DFT results

formula  symmetry  case  method  remark  result
Ba2HfSe2S2  I4/mmm  Hf vacancy  r2SCAN+rVV10 with HSE06 band edges  further charges may be stable  transition level above valence band (+2/0) 0.77 eV; transition level below conduction band (+2/0) 0.64 eV; transition level above valence band (0/-4) 1.23 eV; transition level below conduction band (0/-4) 0.17 eV
CaSi(BO3)2  R-3  Si-on-B antisite  DFT-HSE06  -  transition level above valence band (+1/-1) 5.90 eV; transition level below conduction band (+1/-1) 1.95 eV
GaN  -  substitutional P on the N site next to substitutional As on the N site  DFT-HSE06  -  transition level above valence band (+2/+1) 0.98 eV; transition level below conduction band (+2/+1) 2.22 eV; transition level above valence band (+1/0) 1.04 eV; transition level below conduction band (+1/0) 2.15 eV
hexagonal La2O3  -  O vacancy defect next to substitutional N on the O site  DFT-HSE06  N_O–v_O(+7) has rearranged away from the named sites; N_O–v_O(+7) may not be converged; N_O–v_O(+6) has rearranged away from the named sites; N_O–v_O(+6) may not be converged; a level of N_O–v_O may be missing  transition level above valence band (+7/+6) 0.79 eV; transition level below conduction band (+7/+6) 4.52 eV
Sb2SeS2  Pnma  S vacancy defect, site 4c at 0.36 0.25 0.77  r2SCAN+rVV10 with HSE06 band edges  By its imaginary polar vibration the perfect crystal would distort at 0 K, and these numbers are for the undistorted form  transition level above valence band (+2/0) 0.07 eV; transition level below conduction band (+2/0) 0.66 eV; transition level above valence band (0/-1) 0.68 eV; transition level below conduction band (0/-1) 0.06 eV
monoclinic ZrO2  P2_1/c  substitutional Y on the Zr site next to substitutional N on the O site  DFT-r2SCAN  N_O–Y_Zr(+6) has rearranged away from the named sites; the host may rearrange around N_O–Y_Zr(+6); N_O–Y_Zr(+6) may not be converged  transition level above valence band (+6/+4) -0.47 eV
AgCuAl2O4  P-6m2  substitutional Mg on the Cu site  r2SCAN with HSE06 band edges  -  transition level above valence band (+1/0) 2.22 eV; transition level below conduction band (+1/0) 0.12 eV
K5AuP2  P6_3/mmc  interstitial H  r2SCAN+rVV10 with HSE06 band edges  further charges may be stable  transition level above valence band (+1/-1) 0.63 eV; transition level below conduction band (+1/-1) 0.59 eV
Al2CS  I-42d  interstitial H  DD-RSH-CAM  -  transition level above valence band (+1/-1) 2.31 eV; transition level below conduction band (+1/-1) 0.60 eV
rutile GeO2  P42/mnm  Sb on Ge's site next to a vacancy of Ge  DFT-r2SCAN  the host may rearrange around Sb_Ge–v_Ge(+1); the host may rearrange around Sb_Ge–v_Ge(0)  transition level above valence band (+1/0) 0.31 eV
Sr2LaGaO5  Fmmm  interstitial H  r2SCAN with HSE06 band edges  -  transition level above valence band (+1/-1) 3.35 eV; transition level below conduction band (+1/-1) 1.64 eV
Cs5Nb2S4Cl9  Immm  substitutional O on the Cl site, site 8l at 0 0.25 0.13  r2SCAN+rVV10 with HSE06 band edges  -  transition level above valence band (+1/0) 0.20 eV; transition level below conduction band (+1/0) 2.49 eV; transition level above valence band (0/-1) 1.12 eV; transition level below conduction band (0/-1) 1.57 eV
Ag2Zr(SeO3)2F2  Cmce  F vacancy defect, site 8f at 0 0.15 0.39  DFT-HSE06  -  transition level above valence band (+1/-1) 2.65 eV; transition level below conduction band (+1/-1) 1.11 eV
2H-CuAlO2  P6_3/mmc  interstitial H  DD-RSH-CAM  -  transition level above valence band (+1/0) 0.81 eV; transition level below conduction band (+1/0) 3.54 eV; transition level above valence band (0/-1) 3.18 eV; transition level below conduction band (0/-1) 1.17 eV
YGaS3  Ama2  S-on-Ga antisite  r2SCAN+rVV10 with HSE06 band edges  further charges may be stable  transition level above valence band (-1/-2) 2.30 eV; transition level below conduction band (-1/-2) 0.55 eV
ZnGeAsP  Cc  Ge-on-Zn antisite  DFT-HSE06  further charges may be stable  transition level above valence band (+2/+1) 1.04 eV; transition level below conduction band (+2/+1) 0.56 eV; transition level above valence band (+1/0) 1.25 eV; transition level below conduction band (+1/0) 0.36 eV
MgAl2Se4  R-3m  interstitial H  DFT-HSE06  -  transition level above valence band (+1/-1) 0.99 eV; transition level below conduction band (+1/-1) 1.09 eV
Cs2CdSn3Se8  P2_12_12_1  substitutional Pr on the Cd site  DFT-HSE06  further charges may be stable; 4f levels left out  transition level above valence band (+1/-1) 1.87 eV; transition level below conduction band (+1/-1) 0.14 eV
fergusonite YNbO4  -  Nb vacancy defect  r2SCAN with HSE06 band edges  -  transition level above valence band (-1/-2) 2.34 eV; transition level below conduction band (-1/-2) 2.90 eV
Mg3MoN4  Pmn21  Mg on Mo's site  DD-RSH-CAM  -  transition level above valence band (-3/-4) 4.55 eV; transition level below conduction band (-3/-4) 0.56 eV
Ga3AlO6  R-3  interstitial Ga  DD-RSH-CAM  -  transition level above valence band (+3/+1) 5.94 eV; transition level below conduction band (+3/+1) 0.82 eV
CaMgGe  Pnma  Ca vacancy defect  DFT-HSE06  -  transition level above valence band (0/-1) 0.00 eV; transition level below conduction band (0/-1) 0.29 eV; transition level above valence band (-1/-2) 0.02 eV; transition level below conduction band (-1/-2) 0.27 eV
Rb2Zn2AsP  P-6m2  substitutional C on the P site  r2SCAN+rVV10 with HSE06 band edges  further charges may be stable  transition level above valence band (0/-1) 0.11 eV; transition level below conduction band (0/-1) 1.07 eV
Pb5O4(SO4)  P2_1/c  substitutional Tl on the Pb site, site 4e at 0.38 0.06 0.62  DD-RSH-CAM  -  transition level above valence band (+1/-1) 1.34 eV; transition level below conduction band (+1/-1) 2.91 eV